First-principles data

Within DFT-r2SCAN, Mg1 Pb4 S4 Se1 (space group I4/m) is found to have a total magnetic moment per atom of 0.0 μB per atom. Within r2SCAN+rVV10, Mg5 N2 S2 (space group P-3m1) is found to have a total magnetic moment per atom of 0.0 μB per atom.